Simulation summary

Zr3Ga intermetallic (space group Pm-3m, cubic), on the lattice of Zr3Sn
functional: SCAN+rVV10
density of states within about 0.2 eV of the Fermi level: 0.792 states/eV per atom
mean Fermi velocity: 3.389 10⁵ m/s